Simulation summary

AgIr2Cu21 intermetallic (P2/m) | HISS (remark: doubtful: it includes the strain energy of another functional's geometry) | alloy formation enthalpy from the Pmmm parent compounds AgCu7 and IrCu7: 13.45 meV per atom
La2Zn3AlGe4 (lanthanum zinc aluminum germanide) (P-4m2) | r2SCAN meta-GGA (remark: doubtful) | DOS near E_F (about ±0.4 eV): 0.322 states/eV per atom
CaCuW2O8 (P-1), neutral O vacancy (site 3 of 4), 36-atom cell, from the pure elements | r2SCAN+D3(BJ)-ATM (remark: doubtful: it includes the strain energy of another functional's geometry) | defect formation enthalpy ΔH_f: 3.95 eV
alpha-Rb2Te (Pnma), (001) surface, 10.9 Å film | r2SCAN meta-GGA | specific surface energy: 0.21 J/m²
MgLaSn intermetallic (P4/nmm) | MACE-MPA-0 (machine-learned potential) (remark: without LO-TO splitting) | highest optical phonon frequency at Γ: 220 1/cm
Ca2ScAg3 intermetallic (P4/mmm) | HLE17 | DOS near E_F (about ±0.4 eV): 0.900 states/eV per atom
In7GaSe8 (indium gallium selenide) (P3m1) | B1WC | calculated maximum bandgap in the neighbourhood of the Fermi energy: 1.018 eV | calculated HOMO-LUMO energy gap ΔE_HL: 1.018 eV
Zr5CuSb3 (zirconium copper antimonide) (P63/mcm) | r2SCAN+SOC | DOS near E_F (about ±0.4 eV): 0.550 states/eV per atom
YRh2As2 (yttrium rhodium arsenide) (P4/nmm), neutral native rhodium interstitial, 30-atom cell, from the pure elements | r2SCAN+SOC (remark: doubtful: it includes the strain energy of another functional's geometry) | defect formation enthalpy ΔH_f: 1.78 eV
Sr3Zr2RuO9 (strontium zirconium ruthenium oxide) (P4/mmm), calcium substitutional on strontium (site 1 of 2), 1 in 6 | r2SCAN+D3(BJ)-ATM | energy of substitution: 0.71 eV
Y6CSe3S2(010) surface (C2/m), 17.4 Å film | DFT (PBEsol) | specific surface energy: 1.02 J/m²
MoBrCl3 (C2/m) | HSE06 hybrid DFT (remark: doubtful: it includes the strain energy of another functional's geometry) | alloy formation enthalpy from the C2/m parent compounds MoBr4 and MoCl4: -6.808 meV per atom